Simulation summary

formula	symmetry	method	average net Bader charge per Ti atom [e]	average net Bader charge per Pt atom [e]	average net Bader charge per Cu atom [e]
Ti6Pt5Cu	#12	DFT (r2SCAN)	1.36	-1.52	-0.57